Calculated properties

| compound | symmetry | case | functional | result |
|---|---|---|---|---|
| MnRuNiAl | F-43m | - | r2SCAN+SOC | density of states within about 0.2 eV of the Fermi energy 0.416 states/eV per atom; max. atomic spin moment m_s 3.482 μB; largest orbital moment magnitude on any atom 0.026 μB |
| YTaAs | I4/mmm | +0.75% (001) biaxial strain | r2SCAN+SOC | density of states within about 0.2 eV of the Fermi energy 0.586 states/eV per atom; elastic strain energy 1.925 meV/atom; average of the two in-plane principal stresses (tension taken as positive) 1.992 GPa |
| PbSnAs2 | I-42d | - | LDA | density of states within about 0.2 eV of the Fermi energy 0.170 states/eV per atom; elastic stiffness c11 102.5 GPa; elastic stiffness c12 58.22 GPa; elastic stiffness c13 34.24 GPa; elastic stiffness c33 22.93 GPa; elastic stiffness c44 12.42 GPa |
| TaTiMo4 | P-3m1 | - | optB88-vdW | density of states within about 0.2 eV of the Fermi energy 0.747 states/eV per atom |
| Zr3TiP2S4 | Pm | - | r2SCAN+rVV10 | density of states within about 0.2 eV of the Fermi energy 0.426 states/eV per atom |
| BaMg2Ag2 | I4/mmm | - | r²SCAN | density of states within about 0.2 eV of the Fermi energy 0.521 states/eV per atom |
| Ni4Ag | R-3m | - | r²SCAN | density of states within about 0.2 eV of the Fermi energy 1.109 states/eV per atom; spin polarization near the Fermi level -73.51 %; G_Hill 72.59 GPa; polycrystalline Young's modulus (Hill) 191.8 GPa; elastic stiffness c11 315.0 GPa; elastic stiffness c12 137.7 GPa |
| MgPd2Ga | P4/mmm | - | LDA | density of states within about 0.2 eV of the Fermi energy 0.387 states/eV per atom |